* Pb₄SnSe₃Te₂(112̄0) surface (R3m), 4.5 Å thick layer: PBE electron affinity (EA) 3.49 eV